[ωB97X-D3(BJ)] gaseous AgI⁻, doublet, anion of: silver monoiodide: r(Ag-I) = 2.711 Å